DFT results

| Formula | Space group | System | Theory | Remark | Result |
|---|---|---|---|---|---|
| Mg₂SnSiN₄ | #82 | (100) facet, 11.8 Å thick film | HSE06@PBE | - | electron affinity 5.16 eV |
| RuCuAl₄ intermetallic | #166 | - | revPBE | doubtful: it includes the strain energy of another functional's geometry | formation energy -0.25 eV/atom |
| hafnium tin sulfide (HfSnS₄) | #12 | sheet, number of layers: 2 | PBE+D3(BJ) | - | cleavage energy 0.36 J/m2 |
| strontium zinc antimonide (SrZn₂Sb₂) | #164 | (11-20) facet, 9.1 Å thick film | PBE | - | ionization potential 3.81 eV |
| magnesium cadmium zinc oxide (MgCdZnO₃) | #156 | neutral zinc vacancy, 24-atom simulation cell | PBE | - | mean outward shift of the defect site's first shell of neighbours 0.232 Å; largest shift of a host atom 0.263 Å |
| cubic diamond (carbon) | - | (110) facet, 5.0 Å film with H-terminated surfaces | PBEsol | - | surface energy relative to the bulk and H2 molecules -0.817 J/m² |
| WMoGeSi₃ | #38 | (010) facet, 9.1 Å thick film | r2SCAN | - | work function 4.28 eV |
| Si₂CGe | #156 | neutral germanium vacancy (site 2 of 2), 32-atom simulation cell | PBEsol | - | mean outward shift of the defect site's first shell of neighbours -0.554 Å; largest shift of a host atom 1.771 Å |